First-principles data

Crystal, System, Theory, Remark, Result
silicon monovacancy near the interface of Si₄O₅N₂ with the (001) face of silicon, "1.0 Å into the Si from interface 1, at a site bonded to 1 O + 3 Si", HSE06 hybrid DFT, one site in one model; this method missed its lab check, "isotropic HFCC (29Si) of the atom with the largest spin population, charge state -1 -391.7 MHz"
interstitial O near the interface of ZrO₂/SiO₂ on Si(001), "0.9 Å into the amorphous SiO2 from interface 1, the upper (001) face of Si against SiO2, bonded to 2 Si at charge +1, bonded to 2 Si at charge -2", HSE06 hybrid DFT, one site in one model; its rebonding leaves an atom further out short of a bond; the defect moves or rebonds away from this site; this method missed its lab check, "isotropic HFCC (29Si) of the atom with the largest spin population, charge state +1 -148.5 MHz"
H added to a regular Si-Si bond near the interface of SiO₂ on unstrained Si₀.₅Ge₀.₅(001), 0.7 Å into the Si0.5Ge0.5 from interface 2, HSE06 hybrid DFT, one site in one model; this method missed its lab check, "isotropic HFCC (29Si) of the atom with the largest spin population, charge state 0 -418.3 MHz"
oxygen vacancy (V_O) close to the interface between amorphous Al₂O₃ and amorphous SiO₂, "4.7 Å into the amorphous SiO2 from interface 1, at a site bonded to 2 Si", HSE06 hybrid DFT, one site in one model; the carrier is trapped on other atoms nearby; its rebonding leaves an atom further out short of a bond; this method missed its lab check, "isotropic HFCC (29Si) of the atom with the largest spin population, charge state +1 -1181.0 MHz"